Simulation summary

α-Al2O3 (space group R-3c, no. 167), complex formed by a Hf-for-Al substitution and an Y-for-Al substitution, minimum-energy configuration at every charge state by r²SCAN (remark: not checked against measurements) -> relaxation volume in charge state 0 25.2 Å3